Computed values

| crystal | symmetry | case | functional | remark | result |
|---|---|---|---|---|---|
| dissociative electron attachment to gas-phase C3F6 producing C2F3⁻ and CF3 | - | parent molecule: hexafluoropropene | PBE0-D3(BJ)//ωB97X-D3(BJ) | not checked against measurements | 0 K thermochemical threshold energy 2.39 eV |
| bare Rh(111) surface | - | surface Rh atom (bonded to 9 Rh, and to O of the adsorbate; 0.1 Å above the adsorbate-free surface's top heavy atom; one of 2 alike) beside intact adsorbed HCHO, θ = 1.01 nm⁻² | r²SCAN ΔSCF on r²SCAN+rVV10 geometries | - | Rh 3d5/2 core-electron binding energy (CEBE) from EF on a scale anchored to one measured line 307.02 eV; ΔEB(Rh 3d5/2) relative to the substrate line -0.20 eV; initial-state contribution to the Rh 3d5/2 core-level shift relative to the substrate peak -0.28 eV; final-state contribution to the Rh 3d5/2 core-level shift relative to the substrate peak 0.08 eV |
| SiH2N(C(CH3)(NCH(CH3)2))(CH(CH3)2)* → iPr-amd* + SiH2* on the Ni/Si-terminated NiSi(111) surface | - | iPr-amd: N,N'-diisopropylacetamidinate | harmonic transition-state theory on rev-vdW-DF2 | this method missed its lab check on barriers | decadic logarithm of the forward rate coefficient in s⁻¹ at 200 °C 5.3; decadic logarithm of the forward rate coefficient in s⁻¹ at 300 °C 6.5; decadic logarithm of the forward rate coefficient in s⁻¹ at 400 °C 7.4; log10 kb (s⁻¹ per site, unit coverages) at 300 °C 3.1 |
| a-SiO2 with an OH site density of 4.1 sites/nm² | - | MoO2Cl2 adsorbed on a full inhibitor layer of CF3COOH (bound by CF3COOH + OH* → C2O2F3* + H2O; 3.4 per nm²), less one molecule per cell,, A = 1.45 nm² per cell | transition-state theory on rev-vdW-DF2//r²SCAN+rVV10 | not checked against measurements; one patch of a glass that a learned potential made; the slab has a lower form; with estimated vibrations | base-10 logarithm of the rate constant for desorption of the intact molecule in s⁻¹ at 250 °C 12.4 |
| added carbon atom in amorphous Ti42Si8N50 | - | most favorable site in a single supercell, 1.89, 1.91, 1.93 and 1.94 Å from nearby Si atoms, zero-point energy not included | r²SCAN | not checked against measurements; a site's energy may be too low, if the glass itself settled; a learned potential made the glass | solution energy at the most stable site (per atom, from diamond) 0.02 eV |
| rutile TiO2 with 2 B for Ti and 1 O vacancy in 12 formula units | - | lowest arrangement found, stress-free, space group P1 | PBEsol | not checked against measurements; the rutile cell is partly reconstructed; the rutile cell can't hold a distortion that may lower it | computed Eg 2.14 eV |
| single gas-phase pair of neutral S and V atoms | - | lowest-lying state found, unrestricted orbitals | scalar-relativistic CCSD(T) | less sure, as one determinant describes the pair poorly; unlike r2SCAN's | 2M_S at R = 1.1 Å 3 |
| low-density non-crystalline InGaZnO4 (mass density 4.75 g/cm³) | - | Ga atom (bonded to 4 O; 3.47 Å from the defect) at interstitial H (charge +1; as a hydroxyl; nearest metals Zn at 2.4 Å, Ga at 2.5 Å, Ga at 2.6 Å, In at 2.8 Å and In at 3.0 Å) | HSE06 on r²SCAN geometries | such values missed their lab check; a learned potential made the glass; includes a lasting rearrangement of the glass | C_Q(⁷¹Ga) 14.8 MHz |
| H-transfer step from adsorbed SiHF3 to the W(110) surface, SiHF3* → SiF3* + H* | - | - | RPBE//rev-vdW-DF2 | it probably has a faster way to split; no saddle was found on the path; the top lies below the separated reactants or products | apparent activation energy along the proposed path, relative to the reactant in the gas phase 0.11 eV |
| amorphous gallium-zinc oxide (5:1 Ga:Zn) | - | Ga atom (neighbours O at 1.83, 1.85, 1.87 and 1.89 Å; nearest metal Ga at 3.07 Å; 4.64 Å from the defect) at an O vacancy (charge +1; the missing O was bonded to 3 Ga; nearest metals Ga at 1.8 Å, Ga at 1.9 Å, Ga at 2.5 Å, Zn at 3.1 Å and Ga at 3.4 Å) | HSE06 on r²SCAN geometries | not checked against measurements; a learned potential made the glass; this method's Ga and In couplings were 30 to 70% too small in two measured radicals; the isotropic part lacks core polarization; this form is never the stable one in HSE06 | ⁶⁹Ga Fermi-contact hyperfine constant 52.6 MHz; ⁶⁹Ga principal hyperfine coupling (smallest in magnitude) 49.6 MHz; principal ⁶⁹Ga hyperfine coupling constant of intermediate magnitude 49.7 MHz; ⁶⁹Ga hyperfine coupling Azz (largest-magnitude principal value) 58.6 MHz |
| SiO2-covered Si3N4 | - | N atom (bonded to 3 Si at 1.73 to 1.80 Å; 6.7 Å into the amorphous Si3N4 from the interface) in a stack | HSE06 ΔSCF | atoms' shifts narrowly missed their lab check; one small model of the interface | ΔEB(N 1s) referenced to the average line position inside the a-Si3N4 layer 0.18 eV |
| diamond cubic Si | - | Mg at a substitutional site, charge -1, spin 1/2, about C3v symmetry, nucleus: Si with 4 Si at 2.35 to 2.36 Å, 3.65 Å from the atom with the most spin, mean of 3 alike | r²SCAN on HSE06 geometries | the isotropic part lacks core polarization | isotropic ²⁹Si hyperfine parameter A_iso -23.0 MHz; ²⁹Si anisotropic hyperfine parameter b (with A∥ = a + 2b) -4.87 MHz |
| Ruddlesden-Popper Sr3Ti2O7 with 2 Ca for Sr in 2 formula units | - | lowest arrangement found, stress-free, space group Cc, the ideal Ruddlesden-Popper cell's axes a ≤ b | PBEsol | the same calculation in PBEsol on the r2SCAN+rVV10 structure missed its lab check | ion-clamped dielectric constant in the a direction 5.46; relative permittivity at optical frequencies for E ∥ b 5.46; ε∞ along c 5.24 |
| α-Al2O3 | R-3c | S incorporated on the O sublattice, total spin moment of 0 μB in the +4 charge state and 1 μB in the +3 charge state | HSE06 | it has rearranged away from the named sites; one charge is never the lowest (negative U); an unsure charge correction | (4+/3+) charge transition level above the VBM 3.64 eV; (4+/3+) charge transition level below the CBM 4.48 eV |
| gaseous Ru(EtCp)2⁺ | - | doublet, cation of: bis(ethylcyclopentadienyl)ruthenium | ωB97X-D3(BJ) | - | q_Hirshfeld(Ru) 0.49 e; Hirshfeld charge on each ethylcyclopentadienyl ligand 0.26 e; integrated spin density on the Ru atom (Hirshfeld partitioning) 0.91; Hirshfeld spin population on each ethylcyclopentadienyl ligand 0.05 |
| 4H-SiC(0001), with one OH on each top Si atom, after replacing 12.2 OH per nm² by F | - | 0.98 nm² cell | HSE06//r²SCAN+rVV10 | a rebuilt layer, which a real surface needn't reach; on the hexagonally stacked one of this polytype's two terraces; r2SCAN+rVV10 missed its lab check on level shifts; the starting surface has a lower form | valence-band maximum (VBM) of the upper half-slab on the absolute vacuum scale -9.31 eV; LUMO energy of the top half of the slab with respect to the vacuum level -5.89 eV |